With r²SCAN+rVV10 with HSE06 band edges, we obtain for Y on Sb's site in orthorhombic Sb2Se3 in Pnma (on the 4c site with 6 Se neighbours at a mean 2.95 Å) (remark: the carriers may be the host's own; a charge may not be stable; less sure for a partly filled d or f shell) a transition level above valence band (+2/0) of 0.27 eV, a transition level below conduction band (+2/0) of 1.14 eV, a transition level above valence band (0/-2) of 1.29 eV and a transition level below conduction band (0/-2) of 0.12 eV. With r²SCAN, we obtain for an O atom (bonded to 2 In, 1 Ga and 1 Zn; 3.56 Å from the defect) at interstitial H (charge -1; as a hydroxyl; nearest metals In at 2.6 Å, Zn at 2.6 Å, Ga at 2.7 Å, In at 2.7 Å and In at 2.7 Å) in amorphous-phase InGaZnO₄ (remark: such values missed their lab check; a learned potential made the glass; metals trap two of the electrons, and in HSE06 such forms are almost never as stable as charge +1) a quadrupole coupling C_Q of ¹⁷O of 1.75 MHz and a field-gradient asymmetry η of 0.30. With RPBE//rev-vdW-DF2, we obtain for H₂O* + Cl* → HCl* + OH* on Ru(0001) (remark: only an estimate, as no saddle converged) an activation barrier from the separately adsorbed reactants of 1.52 eV. With r²SCAN+rVV10, we obtain for a free-standing (101) slab of polar orthorhombic (Pca21) ZrO₂ with 8 cation layers (c-axis polarization, substitution of 2 F for one O on both sides of the slab (3 per side, cell area 37 Å²)) (remark: not checked against measurements; it may have no barrier to the lower form; only metastable; the k-mesh can miss a band edge) an electron affinity (from the bulk band edge, polarization's positive face) of 4.47 eV and an electron affinity (from the bulk band edge, polarization's negative face) of 5.51 eV. Calculations on the point defect Rhᵢ in α-Al₂O₃ in R3̄c, #167 (net spin moment: 1 μB for charge +2, 2 μB for charge +1) with r²SCAN yield a mass-weighted displacement ΔQ between the charge states (+2/+1) of 1.45 amu^½ Å and a largest displacement of an atom between the charge states (+2/+1) of 0.13 Å. Calculations on one Mo atom on free-standing pristine monolayer h-BN with HSE06+rVV10 on r²SCAN+rVV10 geometries (remark: the same calculation in r2SCAN+rVV10 missed its lab check) yield a binding energy (at its deepest site, against the free atom, positive if bound) of 0.23 eV and an energy relative to the free atom (at the transition state for passing through) of 5.88 eV. With LC-ωPBE, we obtain for an N dangling bond (backed by two Si) near the interface of Si3N4 on the polar faces of GaN (3.3 Å into the amorphous Si3N4 from interface 2, the N face, (000-1), of GaN against Si3N4, total charge 0, reaction: N• + H2 → N-H + H) (remark: one path at one site in one model; the released atom ends up bonded, not free; more than one step, with one saddle converged; not checked against measurements) an energy of the transition state relative to the neutral dangling bond alone and H2 in the gas of 0.90 eV. Calculations on Ni on free-standing divacancy graphene with r²SCAN+rVV10 (remark: this method missed its lab check) yield a binding energy (at its deepest site, against the free atom, positive if bound) of 6.50 eV, an energy relative to bulk Ni (at its deepest site) of -1.66 eV and an energy relative to an adatom on the pristine sheet (at its deepest site) of -5.31 eV. Calculations on the gas-phase reaction Ru(allyl)2(cod) + NH3 → Ru(allyl)(NH2)(cod) + propene (cod: 1,5-cyclooctadiene) with r²SCAN-D4//PBE0-D3(BJ) (remark: not checked against measurements) yield a reaction enthalpy at 298 K of 79.3 kJ/mol. Calculations on an O atom (bonded to 3 In and 1 Zn; 3.25 Å from the defect) at an O vacancy (charge 0; the missing O was bonded to 2 In and 2 Zn; nearest metals In at 1.7 Å, Zn at 2.3 Å, In at 2.5 Å, Zn at 2.6 Å and Zn at 3.1 Å) in amorphous ternary oxide containing indium and zinc in a mole ratio of 1 to 3 with LAK on r²SCAN geometries (remark: such values missed their lab check; a learned potential made the glass; it may ionize in a larger cell; includes a lasting rearrangement of the glass; the sign means little, as η is near 1) yield a quadrupole coupling C_Q of ¹⁷O of -3.08 MHz. Calculations on SiH₃N(CH₃)₂ + SiH₂Cl₂ → SiH₃Cl + SiH₂ClN(CH₃)₂ (gas-phase ligand exchange) with ωB97M-V//ωB97X-D3(BJ) (remark: not checked against measurements) yield a reaction enthalpy at 298 K of -19.9 kJ/mol, a Gibbs energy of reaction at 100 °C and 1 bar of -15.8 kJ/mol, a Gibbs energy of reaction at 200 °C and 1 bar of -14.3 kJ/mol, a Gibbs energy of reaction at 300 °C and 1 bar of -12.8 kJ/mol and a Gibbs energy of reaction at 400 °C and 1 bar of -11.1 kJ/mol. With PBEsol on HSE06 geometries, we obtain for the point defect Li_Ga in α-GaN (charge 0, spin 1, about Cs symmetry, nucleus: Ga with 4 N at 1.92 to 1.94 Å, 1.94 Å from the atom with the most spin, mean of 3 alike) a quadrupole coupling eQVzz/h of ⁶⁹Ga of 9.71 MHz and a net spin on the atom (in its Voronoi cell) of -0.001 electrons.